Computed values

We ran PBE on TlFeO3 (R-3c, no. 167) (without spin polarization) and found that its N(E) within ~0.2 eV of EF is 1.200 states/eV per atom and its energy relative to the ferromagnetically initialized state is 480.9 meV per Fe atom. When ordered In0.5Ga0.5Se0.25Te0.75 (Fmm2, no. 42) is calculated with MACE-MPA-0 (machine-learned potential), the atomic volume is 30.5 Å³ per atom.